Simulation summary

Crystal  Space group  Case  Method  Remark  Result
Al2 Se1 Te1  -  freestanding sheet, using the Ga2TeSe cell parameters  HSE  doubtful  ionization energy 5.92 eV
monoclinic As2 O7 Zn2  C2/m  -  GGA-PBE  -  energy of formation -1.21 eV/atom